Compound, Symmetry, Case, Theory, Remark, Result
N4NbTaTi2, "R3m, No. 160", "(0001) biaxial strain, ε = -1.6%", r²SCAN, -, strain normal to the (0001) plane 1.710 %
ScAlO3, R3c, -, r²SCAN, doubtful, mean electron effective mass 2.88 electron masses
Al2AsBi, "R3m, No. 160", keeping the Al2AsSb lattice, PBEsol, without LO-TO splitting, highest zone-center phonon frequency 368 cm⁻¹
RbAgI2, P-3m1, at 4 GPa, WC, without LO-TO splitting, highest zone-center phonon frequency 128 cm⁻¹
AsCVW, "R3m, No. 160", -, PW91, doubtful: it includes the strain energy of another functional's geometry, formation energy -0.22 eV per atom
SSeSn, -, "two-dimensional crystal, keeping the WSSe lattice", PBEsol, -, mean distance to the nearest neighbour 2.627 Å; height between the outermost atoms 3.864 Å; mean distance from the Sn site to its 6 nearest neighbours 2.681 Å
KLiMn3S6, "C2, No. 5", under an applied pressure of 12 GPa, PBEsol, doubtful, density of states within about 0.4 eV of the Fermi level 0.490 states/eV per atom; spin polarisation near the Fermi level 4.20 %; largest spin moment on one atom 1.538 μB
CdMgSe4Zn2, "Cm, No. 8", -, PBE+D3(BJ), -, volume 25.2 Å³ per atom
N8Si3Zr3, "R3, No. 146", -, LDA, -, computed smallest direct gap 2.365 eV
HfPtS4, "P2/m, No. 10", -, rev-vdW-DF2, -, volume 20.4 Å³ per atom
Ga2In4LuY, "Pmm2, No. 25", -, PBEsol, -, formation energy -0.46 eV per atom
BrHgPSr, "Pmm2, No. 25", -, MACE-MPA-0 (machine-learned potential), -, volume 32.3 Å³ per atom